Computed values

According to DFT-PBEsol, NiSi (nickel monosilicide) [Pmmn] has a density of states within about 0.4 eV of the Fermi level of 0.277 states/eV per atom.
According to SCAN, PtPdSi2 [P21/m] has a density of states within about 0.4 eV of the Fermi level of 0.256 states/eV per atom.
According to DFT-PBE, Ti$_{2}$NbAlC$_{2}$ [P3m1] has a density of states within about 0.4 eV of the Fermi level of 0.337 states/eV per atom.
According to DFT (r2SCAN), a neutral Ni interstitial in IrPtNi2Si4 [Pm] (32-atom cell) has a density of states within about 0.4 eV of the Fermi level of 0.241 states/eV per atom.
According to DFT (r2SCAN), substitutional N on the O site (NO) in CuO (cupric oxide) [F-43m] (12.5% N) has a density of states within about 0.4 eV of the Fermi level of 0.969 states/eV per atom.
According to DFT-PBEsol, substitutional Sb on the Sn site (SbSn) in AuSn$_{4}$ [C2/c] (1 in 24) has a density of states within about 0.4 eV of the Fermi level of 0.417 states/eV per atom.
At the r2SCAN+rVV10 level, substitutional Bi on the Ti site (BiTi) in TiHfCN [I-4m2] (1 in 8) shows a density of states within about 0.4 eV of the Fermi level of 0.259 states/eV per atom.
At the PBE+D3(BJ) level, substitutional I on the Se site (ISe) (next to 1 Nb and 2 Ti) in TiNbSe$_{2}$Te$_{2}$ [Pm] (1 in 8) shows a density of states within about 0.4 eV of the Fermi level of 0.575 states/eV per atom.
At the DFT-PBEsol level, substitutional Ge on the Ga site (GeGa) (site 3 of 6) in Ga$_{3}$N$_{2}$P [P3m1] (1 in 18) shows a density of states within about 0.4 eV of the Fermi level of 0.114 states/eV per atom.
At the DFT (LDA) level, a neutral N interstitial in Y3Pd4 [R-3] (28-atom cell) shows a density of states within about 0.4 eV of the Fermi level of 0.477 states/eV per atom.
At the DFT-PBEsol level, a neutral As antisite on the Mn site (AsMn) in KMnAs [P4/nmm] (24-atom cell) shows a density of states within about 0.4 eV of the Fermi level of 0.278 states/eV per atom, a spin polarisation near the Fermi level of -34.34 %, a net spin moment of the cell of 4.046 μB and a largest spin moment on one atom of 3.557 μB.
According to DFT-PBE, N substituting for C in ZnSiCS [R3m] (1 in 7) has a density of states within about 0.4 eV of the Fermi level of 0.189 states/eV per atom.
At the DFT (r2SCAN) level, As substituting for N in MoN [P63/mmc] (1 in 16) shows a density of states within about 0.4 eV of the Fermi level of 0.432 states/eV per atom.
According to TPSS, substitutional As on the Si site (AsSi) (site 3 of 3) in CoNi$_{4}$Si$_{10}$ [I4/mmm] (10% As) has a density of states within about 0.4 eV of the Fermi level of 0.308 states/eV per atom.
At the DFT (LDA) level, a neutral vacancy on the Nb sublattice (VNb) in δ′-niobium nitride [P6$_{3}$/mmc] (36-atom cell) shows a density of states within about 0.4 eV of the Fermi level of 0.271 states/eV per atom.
At the DFT (r2SCAN) level, Ni$_{6}$CuAg$_{2}$In$_{3}$ [P-6m2] shows a density of states within about 0.4 eV of the Fermi level of 0.701 states/eV per atom and an energy of mixing from Ni2AgIn and Ni2CuIn in the P-6m2 structure of -2.140 meV/atom.
According to r2SCAN+D3(BJ), a neutral interstitial F atom (F$_\text{i}$) in TaSnSe$_{4}$ [P-3m1] (24-atom cell) has a density of states within about 0.4 eV of the Fermi level of 0.275 states/eV per atom.
According to DFT-PBEsol, ordered IrSi$_{0.25}$Ge$_{0.75}$ [R3] has a density of states within about 0.4 eV of the Fermi level of 0.202 states/eV per atom.
At the DFT-PBEsol level, Ni$_{2}$PSbS$_{2}$ [P2$_{1}$] shows a density of states within about 0.4 eV of the Fermi level of 0.501 states/eV per atom.
At the DFT (r2SCAN) level, SnPbSi$_{4}$C$_{5}$Ge [Cm] shows a density of states within about 0.4 eV of the Fermi level of 0.049 states/eV per atom and an energy of mixing from Sn2Si4C5Ge and Pb2Si4C5Ge in the Cm structure of 6.012 meV/atom.
According to r2SCAN+SOC, substitutional I on the Te site (ITe) in ordered SnS$_{1.25}$Te$_{0.5}$Se$_{0.25}$ [Cm] (25% I) has a density of states within about 0.4 eV of the Fermi level of 0.154 states/eV per atom.
According to PBE+D3(BJ), Bi substituting for Te (site 2 of 2) in Sn2SSeTe2 [P3m1] (12.5% Bi) has a density of states within about 0.4 eV of the Fermi level of 0.454 states/eV per atom.
According to DFT (r2SCAN), TaNb3C4 [Pm-3m] has a density of states within about 0.4 eV of the Fermi level of 0.345 states/eV per atom.
At the DFT-PBEsol level, substitutional Ge on the P site (GeP) in Li$_{2}$GaPTe [P4/mmm] (1 in 5) (remark: doubtful) shows a density of states within about 0.4 eV of the Fermi level of 0.241 states/eV per atom.